1. Mg2TeSe (space group Cm): LDA formation energy -1.02 eV/atom
2. AgFe3 (space group Pm-3m): r²SCAN (remark: doubtful: it includes the strain energy of another functional's geometry) formation energy 0.36 eV/atom